1. LaMg4Zn [P-62m, #189]: DFT (r2SCAN) modulus of elasticity in shear 25.6 GPa, elastic modulus 64.2 GPa, Poisson coefficient 0.26, density 3.49 g cm⁻³, bulk modulus 43.7 GPa, A^U 1.0
2. rhombohedral Sb2Te3: r²SCAN+rVV10 electron effective mass m* 0.15 mₑ
3. Au3VSe4 [P-43m]: r²SCAN+rVV10 ΔE_f -0.21 eV/atom
4. C12H12NaO12Y [C2221]: r²SCAN+rVV10 in-plane conduction-band effective mass 2.4 mₑ, electron effective mass m_n* (density of states) 3.1 mₑ, effective DOS N_c (T = 300 K) 1.4e+20 cm^-3, energy difference between the first and second conduction bands 0.52 eV, hole effective mass 3.1 mₑ, in-plane hole effective mass 2.0 mₑ
5. NdRuGe [P4/nmm, #129]: DFT (r2SCAN) CIELAB lightness L* 75, CIELAB red-green coordinate a* -6, colour coordinate b* 3, colour coordinate C* (CIELAB) 7
6. Y4Bi2S9 [P-3c1, #165]: r²SCAN+rVV10 cell volume per atom 25.7 A^3/atom
7. Ca2PtGa2 [C2/m, #12]: DFT (r2SCAN) Fermi-level DOS projected onto Ca 3d orbitals (per eV per Ca atom) 0.35, Fermi-level DOS projected onto Pt 5d orbitals (per eV per Pt atom) 0.21, Fermi-level DOS projected onto Ga 4s orbitals (per eV per Ga atom) 0.036, Fermi-level DOS projected onto Ga 4p orbitals (per eV per Ga atom) 0.68
8. Mn(NO3)2 [Pa-3, #205]: r²SCAN+U C11 39.8 GPa, C12 30.6 GPa, C44 17.4 GPa
9. Tl3Ac2PuSe6 [C2/m]: r²SCAN+rVV10 total magnetic moment per atom 0.42 Bohr magnetons per atom
10. C5H12N8O8 [I-4]: hybrid DFT (HSE06) calculated direct gap E_g^dir 5.32 eV, bandgap calculated with spin–orbit coupling (SOC) 5.14 eV
11. CdGaIO6 [P-31c, #163]: DFT (r2SCAN) bulk modulus divided by modulus of rigidity 2.37, speed of longitudinal sound waves 5.71 km s⁻¹, shear-wave speed c_s 2.96 km s⁻¹, Debye velocity 3.32 km s⁻¹, T_D 430 K, minimum lattice contribution to the thermal conductivity 1.2 W m⁻¹ K⁻¹
12. C16H17BrClNO2 [P-1]: r²SCAN+rVV10 electron effective mass m_n* (density of states) 5.8 mₑ, effective DOS N_c (T = 300 K) 3.5e+20 cm^-3, energy difference between the first and second conduction bands 0.00 eV, hole effective mass 27 mₑ, density-of-states mass m_d* for holes 12 mₑ, valence band effective density of states N_v at 300 K 1e+21 cm^-3
13. Pa2CoC2 [I4/mmm]: DFT (r2SCAN) interband part of Im ε(ω) at a photon energy of 3 eV 18, interband part of Im ε(ω) at a photon energy of 5 eV 9.3
14. Li6TeS2 [I4/mmm, #139]: DFT (r2SCAN) calculated direct gap E_g^dir 3.12 eV, bandgap calculated with spin–orbit coupling (SOC) 2.75 eV
15. SrEuTcH6 [F-43m, #216]: DFT (r2SCAN) NN Tc–H separation 1.78 Å, NN Eu–H separation 2.67 Å, NN Sr–H separation 2.67 Å
16. TiMoP2 [P-3m1]: DFT (r2SCAN) ε_1 at 633 nm -1.6, imaginary permittivity ε″ at 633 nm 23
17. SrCo2P2N [I4/mmm, #139]: DFT (r2SCAN) interband part of Im ε(ω) at a photon energy of 0.5 eV 23, interband part of Im ε(ω) at a photon energy of 0.75 eV 31, interband part of Im ε(ω) at a photon energy of 1 eV 18, interband part of Im ε(ω) at a photon energy of 1.25 eV 12, interband part of Im ε(ω) at a photon energy of 1.5 eV 7.1, interband part of Im ε(ω) at a photon energy of 2 eV 7.4
18. TaNb6Ru [I4/mmm, #139]: DFT (r2SCAN) Bader partial charge averaged over Ta sites 0.02 e, Bader partial charge averaged over Nb sites 0.23 e, Bader partial charge averaged over Ru sites -1.40 e
19. Ni3Se4 [P-1, #2]: DFT (r2SCAN) highest spin moment in any atom-centred sphere 0.89 μ_B
20. RbV2SbO8 [C2/m, #12]: r²SCAN shifted to the HSE06 gap refractive index extrapolated to infinite wavelength 1.83, high-frequency dielectric constant 3.34, index of refraction at 589 nm 1.87, optical birefringence (λ → ∞) 0.105, birefringence Δn at 589 nm 0.111, Abbe number 27
21. Li6Ir2Ga [R-3m, #166]: DFT (r2SCAN) ΔE_f -0.25 eV/atom
22. Cs3Rb3NiF8 [R-3m, #166]: r²SCAN+U electron effective mass m* 0.65 mₑ
23. W3Fe [Cmmm, #65]: DFT (r2SCAN) mean atoms-in-molecules (AIM) basin volume for W 15.8 Å³, mean atoms-in-molecules (AIM) basin volume for Fe 12.3 Å³
24. Fr2LaF6 [P-62m, #189]: DFT (r2SCAN) saturation magnetic polarisation J_s 0.063 T, spin polarisation P(E_F) -100 %
25. Cs2SrV3F12 [C2/m, #12]: r²SCAN+U mean-field estimate of the ordering temperature 183 K, Curie–Weiss temperature 183 K, magnon bandwidth 106 meV
26. BaAgF4 [Cmcm]: DFT (r2SCAN) ħω_p 2.01 eV, √⟨v_F²⟩ 3.22 ×10⁵ m/s, resistivity–mean free path product (ρλ) 40.1 ×10⁻¹⁶ Ω m², lowest plasma frequency ω_p 0.07 eV, ħω_p (max) 2.87 eV, figure of merit ρλ along the optimal transport axis 21.2 ×10⁻¹⁶ Ω m²
27. CrMn2 [P-3m1, #164]: DFT (r2SCAN) Fermi-level DOS projected onto Cr 3d orbitals (per eV per Cr atom) 0.47, Fermi-level DOS projected onto Mn 3d orbitals (per eV per Mn atom) 0.48
28. Cd2Ti3O8 [C2/m]: r²SCAN shifted to the HSE06 gap energy at which direct absorption first reaches 1 per micrometre 4.41 eV, calculated absorption onset relative to the band gap 0.29 eV, energy at which direct absorption first reaches 10 per micrometre 4.75 eV, direct optical absorption coefficient α at λ = 589 nm 0.00 per μm, theoretical maximum power conversion efficiency of a 0.5 μm thick solar cell from direct absorption 0.0 %
29. BaIr(PO4)2 [C2/m, #12]: DFT (r2SCAN) modulus of elasticity in shear 38.4 GPa, elastic modulus 98.2 GPa, Poisson coefficient 0.28, density 5.27 g cm⁻³, bulk modulus 63.7 GPa, A^U 0.85
30. ordered Ta0.75Nb0.25Zn2 [P3m1, #156]: DFT (r2SCAN) D(E_F) 0.32 per eV per atom
31. Na3PaF8 [Pm-3m, #221]: DFT (r2SCAN) electron effective mass m* 43.00 mₑ
32. NaPa2UO8 [F222, #22]: DFT (r2SCAN) electron effective mass m_n* (density of states) 17 mₑ, effective DOS N_c (T = 300 K) 1.8e+21 cm^-3, energy offset of the next same-spin conduction band 0.00 eV, absolute energy difference between the majority- and minority-spin conduction band edges 0.31 eV, hole effective mass 22 mₑ, density-of-states mass m_d* for holes 9.7 mₑ